First-principles data

Task: estimate the GFN1-xTB (tight binding) result for Ga3BP4 (space group I-42m).
Answer: volume 19.6 Å³/atom

Task: estimate the r2SCAN result for Pd<sub>2</sub>AuSn<sub>4</sub> (space group R-3m) (at 2.5 GPa).
Answer: lattice constant a 4.333 Å, lattice constant c 27.72 Å, density 9.777 g/cm³, mean distance to the nearest neighbour 2.734 Å and mean distance from the Pd site to its 8 nearest neighbours 2.758 Å

Q: What does HSE06 give for CsHgTlCl<sub>6</sub> (space group P312) (+2% [11-20] uniaxial strain)?
A: The mean electron mass is 0.85 m_e.

Q: What does MS-B86bl give for La<sub>4</sub>SbSe<sub>2</sub>S (space group Fmmm)?
A: The density of states within about 0.4 eV of the Fermi level is 0.542 states/eV per atom.